DFT results

A V_Li^{0} center (next to 4 Li and 4 Sn) in Sn2Li5 in R-3m (28-atom simulation cell, Sn-rich chemical potentials) was studied in PBE+D3(BJ) (remark: doubtful: it includes the strain energy of another functional's geometry), where its defect formation energy equals 0.43 eV.
A V_Al^{0} center (site 1 of 6) in Al6N5P in P3m1 (relative to the pure elements, supercell of 36 atoms) was studied in r²SCAN+rVV10 (remark: doubtful: it includes the strain energy of another functional's geometry), where its defect formation energy equals 6.43 eV.
A V_Ni^{0} center in NiPdGeSi in P2_1/m (relative to the pure elements, supercell of 32 atoms) was studied in SevenNet-0 (machine-learned potential), where its defect formation energy equals 1.04 eV.
Within SevenNet-0 (machine-learned potential), a H_i^{0} center in PtTi2Ba4O10 in Cmce (relative to the pure elements, supercell of 34 atoms) is found to have a defect formation energy of -0.21 eV.
Within RPBE, a V_Al^{0} center (6-fold site) in Al2Mg3O6 in R3m (relative to the pure elements, supercell of 44 atoms) (remark: doubtful: it includes the strain energy of another functional's geometry) is found to have a defect formation energy of 10.29 eV.
Within vdW-DF-cx, a Hg_Cd^{0} center in Hg3CdSeTe3 in Pmm2 (relative to the pure elements, supercell of 32 atoms) (remark: doubtful: it includes the strain energy of another functional's geometry) is found to have a defect formation energy of 0.33 eV.
Within LDA, a V_Y^{0} center in YBiO2Te in I4mm (relative to the pure elements, supercell of 25 atoms) is found to have a defect formation energy of 8.83 eV.
A V_Ge^{0} center in Pt6Ge2Si in P31m (relative to the pure elements, supercell of 27 atoms) was studied in LDA, where its defect formation energy equals 2.61 eV.
A Zr_i^{0} center in SnZrBa2O6 in P4/mmm (relative to the pure elements, supercell of 30 atoms) was studied in RPBE (remark: doubtful: it includes the strain energy of another functional's geometry), where its defect formation energy equals 5.57 eV.
Within LDA, a C_i^{0} center in SbAs in R3m (32-atom simulation cell, As-rich chemical potentials) is found to have a defect formation energy of 3.79 eV.
Within AM05, a Si_i^{0} center in α-Si3N4 (28-atom simulation cell, N-rich chemical potentials) (remark: doubtful: it includes the strain energy of another functional's geometry) is found to have a defect formation energy of 8.12 eV.
Within LDA, a V_Be^{0} center (site 4 of 5) in Be5O4S in R3m (relative to the pure elements, supercell of 40 atoms) (remark: doubtful: it includes the strain energy of another functional's geometry) is found to have a defect formation energy of 3.47 eV.
Within LDA, a neutral Cu-on-Se antisite in chalcopyrite CuGaSe2 in I-42d (32-atom cell, from the pure elements) (remark: doubtful: it includes the strain energy of another functional's geometry) is found to have a defect formation energy of 3.49 eV.
A neutral S vacancy in WMoS2Te2 in P-6m2 (24-atom cell, from the pure elements) was studied in MACE-MPA-0+D3(BJ) (machine-learned potential), where its defect formation energy equals 3.70 eV.
A Se_Mo^{0} center in MoTaS2Se2 in P3m1 (relative to the pure elements, supercell of 24 atoms) was studied in PBE+D3(BJ), where its defect formation energy equals 5.01 eV.
Within PBE, a neutral N vacancy (site 3 of 8) in GeSi5N8 in Pm (42-atom cell, from the pure elements) is found to have a defect formation energy of 5.14 eV.
Within PBEsol+D3(BJ), a V_Te^{0} center (site 6 of 6) in BiSb3Te6 in Cm (relative to the pure elements, supercell of 30 atoms) (remark: doubtful: it includes the strain energy of another functional's geometry) is found to have a defect formation energy of 2.17 eV.
Within PBE, an Y_Sc^{0} center in AlScYN3 in P3m1 (relative to the pure elements, supercell of 24 atoms) is found to have a defect formation energy of 0.90 eV.
A neutral Y vacancy (site 3 of 3) in Y3LuO6 in R3 (30-atom cell, from the pure elements) was studied in SevenNet-l3i5 (machine-learned potential), where its defect formation energy equals 12.73 eV.
Within AM05, a V_Si^{0} center (site 3 of 5) in Ni2Co3Si10 in C2/m (relative to the pure elements, supercell of 45 atoms) (remark: doubtful: it includes the strain energy of another functional's geometry) is found to have a defect formation energy of 1.93 eV.
A neutral Te vacancy in TeSe2 in P43212 (24-atom cell, Se-rich) was studied in PBE, where its defect formation energy equals 0.60 eV.
Within PBE+D3(BJ), a V_Sn^{0} center in SnTiSe4 in P-3m1 (relative to the pure elements, supercell of 24 atoms) is found to have a defect formation energy of 2.74 eV.
A Si_Ge^{0} center in GeSi5 in Cmc2_1 (36-atom simulation cell, Ge-rich chemical potentials) was studied in LDA (remark: doubtful: it includes the strain energy of another functional's geometry), where its defect formation energy equals -0.17 eV.
Within r2SCAN, a V_Y^{0} center in Co2YGe2 in I4/mmm (relative to the pure elements, supercell of 25 atoms) (remark: doubtful: it includes the strain energy of another functional's geometry) is found to have a defect formation energy of 4.07 eV.